Computed values

| Formula | Space group | Case | Method | Remark | Result |
|---|---|---|---|---|---|
| rhombohedral K$_2$ZnGeCl$_6$ | R3 | - | DFT (r2SCAN) | - | hole eff. mass (directional harmonic avg.) 4.408 m₀ |
| orthorhombic Ga$_5$PAs$_2$Sb$_2$ | Imm2 | - | PET-OMat-S (machine-learned potential) | - | G$_{Hill}$ 35.51 GPa; E$_{Hill}$ 87.47 GPa; Hill-averaged Poisson ratio 0.232; calculated Vickers hardness (empirical relation) 5.362 GPa; v$_L$ (polycrystal) 4.495 km/s; polycrystalline transverse sound velocity 2.657 km/s |
| Ta4W5 | P-3m1 | - | DFT (r2SCAN) | - | electrical resistivity at 300 K 6.8 μΩ·cm |
| cubic NiGe | P2$_1$3 | using the NiSi cell parameters | r²SCAN+SOC | - | calculated bandgap 0.00 eV |
| tetragonal Mg$_4$RhZn | P4/mmm | - | SevenNet-l3i5 (machine-learned potential) | - | bulk modulus B$_0$ 42 GPa |
| monoclinic Ca$_3$Mg$_3$N$_4$ | C2 | - | B1WC | - | calculated bandgap 1.73 eV |
| tetragonal Al$_5$As$_4$Sb | I$\bar{4}$m2 | - | hybrid DFT (HSE06) | - | calculated E$_g$^dir 1.841 eV |
| tetragonal VP | I4$_1$md | - | DFT (LDA) | doubtful: it includes the strain energy of another functional's geometry | energy relative to the NiAs-type phase -16.26 meV atom⁻¹ |